At the r2SCAN+rVV10 level, the (0001) surface of RbB4CN3 (P-6m2) (remark: perhaps lowered by a distortion) shows a surface energy per unit area of 0.6 J m-2.

According to r2SCAN+rVV10, a (01-18)-oriented surface of lead tin telluride (PbSnTe2) (No. 166) has a surface energy per unit area of 0.4 J m-2.

According to r2SCAN meta-GGA, a (102)-oriented surface of Fe-Ni compound Fe2Ni (No. 139) has a surface energy per unit area of 2.5 J m-2.

According to r2SCAN meta-GGA, a (111)-oriented surface of lithium hafnium manganese hydride (LiHfMnH6) (No. 216) (spin polarisation off) (remark: may be polar) has a surface energy per unit area of 1.4 J m-2.

At the r2SCAN meta-GGA level, a (212)-oriented surface of tin germanide (SnGe) (No. 11) shows a surface energy per unit area of 0.8 J m-2.

According to r2SCAN meta-GGA, a (10-13)-oriented surface of hafnium manganese silicide (Hf2Mn3Si) (No. 194) has a surface energy per unit area of 2.2 J m-2.

At the r2SCAN+rVV10 level, a (102)-oriented surface of Sc-Zr-Nb-Fe compound ScZr2NbFe8 (No. 115) shows a surface energy per unit area of 2.7 J m-2.

At the r2SCAN meta-GGA level, the (011) surface of WNiBe (Pnma) (no spin) shows a surface energy per unit area of 3.5 J m-2.